{"compound": "N_O + H near the interface of amorphous HfO2 on amorphous InGaZn4O7", "system": "0.5 Å into the a-InGaZn4O7 from interface 1", "method": "HISS", "remark": "one site in one model; the passivant doesn't stay bonded at the defect; a nearby site is lower; a lower state of another sort isn't counted; includes a wider rearrangement of the stack; its depth differs with its charge; the same calculation in HSE06 missed its lab check", "thermodynamic charge-state transition energy (+6/+4) measured from the valence band top of amorphous InGaZn4O7 [eV]": 1.88}
{"compound": "interstitial oxygen near the interface between amorphous Al2O3 and the underlying amorphous InGaZn4O7", "system": "amorphous Al2O3 layer, 4.4 Å away from interface 1, bonded to 3 aluminum atom(s) when the charge is +2 and 4 when it is -2", "method": "HISS", "remark": "one site in one model; the defect moves or rebonds away from this site; the same calculation in HSE06 missed its lab check", "thermodynamic charge-state transition energy (0/-2) measured from the valence band top of amorphous InGaZn4O7 [eV]": 2.03}